First-principles data

monoclinic InAl7N8 [#8], phosphorus-for-nitrogen substitution, ordered alloy, Wyckoff position 2a, coordinated by 4 Al at an average distance of 1.94 Å | r2SCAN with HSE06 band edges | zero-phonon line energy E_ZPL for capture of an electron by the defect with charge +1: 3.54 eV | relaxation energy for electron capture in charge state +1: 0.79 eV | average phonon energy ⟨ħω⟩ for electron trapping at a defect of charge +1: 61 meV | lower limit of the Huang-Rhys parameter for electron capture at q = +1: 13.0 | classical ΔE_b for nonradiative electron capture at charge +1: 2.38 eV | full width at half maximum of the emission band at 300 K for electron capture at charge +1: 0.57 eV
ferroelectric LiNbO3, ruthenium-for-lithium substitution | DD-RSH-CAM | ZPL energy for hole capture by the +2 charge state: 3.25 eV | Franck–Condon relaxation energy on hole trapping by the +2 charge state: 1.09 eV | mean energy of the phonons coupled to hole capture by a centre of charge +2: 75 meV | lower bound to the Huang-Rhys S factor for hole capture at a centre in charge state +2: 14.5 | classical barrier ΔE_b for non-radiative hole capture in the +2 charge state: 1.07 eV | PL peak position for radiative hole capture by the +2 charge state: 2.16 eV